First-principles data

ωB97M-V/SMD//B3LYP-D4 gives W-O bond breaking by H₂O₂(aq), without O-O scission, in WO₃ modeled as a WO₂(OH)-OWO₂OH cluster (3 further explicit waters, etchant at 1 mol/L, a path on which the metal first binds the new group) (remark: this method missed its lab check; includes the metal's uptake of water; the metal may hold too few waters; forms with a further bridge, which can be much lower, were left out) a relative electronic energy of TS1 (W–O bond forming, separated reactants = 0) of -97.9 kJ mol⁻¹, a ΔE_elec(separated reactants → IM1, bond unbroken, new metal-bound group other than H2O) of -114.9 kJ mol⁻¹, an electronic energy change from the isolated reactants to transition state 2 (hydrogen transfer) of -85.4 kJ mol⁻¹, a relative electronic energy of intermediate 2 with the bond uncleaved and a new ligand other than water at the metal center (separated reactants = 0) of -108.6 kJ mol⁻¹ and an electronic energy change from the separated reactants to the third transition state, in which the W–O bond is cleaved and H is transferred of -78.2 kJ mol⁻¹. HSE06 on r2SCAN geometries predicts that an O atom (bonded to 3 Ga at 1.88 to 2.01 Å) in amorphous In-Ga oxide (In:Ga = 1:5) (defect-free, quenched sample 3) (remark: such values missed their lab check; a learned potential made the glass) has a ¹⁷O quadrupole coupling C_Q (eQV_zz/h) of 4.01 MHz.